crystal  system  theory  remark  quadrupole coupling C_Q of ²H [MHz]  field-gradient asymmetry η
a-InGaZnO4 (cooling rate 270 K/ps)  H atom (of a hydroxyl; nearest O at 0.966 and 2.62 Å; its O has Zn at 2.05 Å (which has 4 O), In at 2.22 Å (5 O), In at 2.25 Å (6 O)) at interstitial H (charge +1; as a hydroxyl; nearest metals Zn at 2.5 Å, In at 2.8 Å, In at 2.8 Å, Ga at 3.0 Å and In at 3.1 Å)  LAK on r2SCAN geometries  such values missed their lab check, which had only other elements; a learned potential made the glass  0.302  0.02